| compound | case | method | highest harmonic vibrational frequency [cm⁻¹] |
|---|---|---|---|
| [Ni(C₂H₈N₂)(OH)(H₂O)₃]+ in water | octahedral, triplet, ligand bound by 2 amine N; ligand, in any protonation state: ethylenediamine | B3LYP-D4/C-PCM with no outer waters | 3828 |